Computed values

compound	system	method	remark	quadrupole coupling C_Q of ¹¹⁵In [MHz]	field-gradient asymmetry η
low-density amorphous InGaZnO4 (4.75 g/cm³)	In atom (with a share of the trapped electrons; neighbours O at 2.14, 2.18, 2.19 and 2.19 Å; nearest metal Ga at 2.64 Å; 2.55 Å from the defect) at an O vacancy holding one H (charge -1; as H on metal; the missing O was bonded to 1 In, 1 Ga and 2 Zn; nearest metals Zn at 1.7 Å, Ga at 2.0 Å, Zn at 2.3 Å, In at 2.5 Å and Zn at 3.2 Å)	LAK on r2SCAN geometries	such values missed their lab check, which had only other elements; a learned potential made the glass; it may ionize in a larger cell; metals trap two of the electrons, and in HSE06 such forms are almost never as stable as charge +1	-238	0.50